First-principles data

vdW-DF-C09 run on SrAl2Te4 (I422), neutral Al vacancy, 28-atom cell finished: net spin magnetic moment per cell = 0.926 μB, maximum site-projected spin moment = 0.307 μB